* α-alumina, vacancy on the O sublattice neighboring Mg on the Al site, charge 0, spin 1/2, about C1 symmetry, nucleus: Al with 5 O at 1.80 to 1.96 Å, 2.91 Å from the atom with the most spin: r2SCAN on HSE06 geometries quadrupole coupling eQVzz/h of ²⁷Al 4.14 MHz, net spin on the atom (in its Voronoi cell) 0.137 electrons
* 2H-aluminum nitride, vacancy on the Al sublattice neighboring O on the N site, charge -1, spin 1/2, about C1 symmetry, nucleus: Al with 4 N at 1.86 to 1.89 Å, 1.86 Å from the atom with the most spin: PBEsol on HSE06 geometries quadrupole coupling eQVzz/h of ²⁷Al 2.73 MHz, net spin on the atom (in its Voronoi cell) 0.002 electrons